Calculated properties

low-density a-InGaZnO₄ (ρ = 5.53 g/cm³), O atom (neighbours Ga at 1.85 Å (which has 4 O), In at 2.11 Å (4 O), In at 2.12 Å (5 O); 3.86 Å from the defect) at an O vacancy holding one H (charge +1; as H on metal; the missing O was bonded to 2 In and 1 Ga; nearest metals In at 2.0 Å, In at 2.2 Å, Ga at 2.9 Å, Ga at 3.1 Å and Zn at 3.2 Å) by LAK on r2SCAN geometries (remark: such values missed their lab check; a learned potential made the glass) -> C_Q(¹⁷O) 3.95 MHz, quadrupolar asymmetry parameter η_Q 0.44